First-principles data

Q: What does anisotropic Eliashberg theory in r2SCAN give for Sc6AsSe5 [C2/m]?
A: The Tc within anisotropic Migdal-Eliashberg theory at the r2SCAN level is 0.5 K.

Q: What does DFT (r2SCAN) give for MgCrIrS4 [Imma]?
A: The incompressibility is 100 GPa.

Task: estimate the DFT (r2SCAN) result for V6SiAs [F4_132].
Answer: logarithmic moment ω_log of the Eliashberg spectral function at the r2SCAN level 25.5 meV, London magnetic penetration depth of the defect-free crystal from r2SCAN 88 nm, ξ0 (clean limit, r2SCAN) 9 nm, relative width of the superconducting gap distribution on the Fermi surface (r2SCAN functional) 26 %, electron–phonon coupling constant times mean square phonon energy in r2SCAN 722 meV² and thermodynamic critical field μ₀H_c(T = 0 K) 325 mT

Task: estimate the rev-vdW-DF2 result for NaSn [Cmcm].
Answer: density ρ 4.24 g/cm3 and N(EF) 0.333 per eV per atom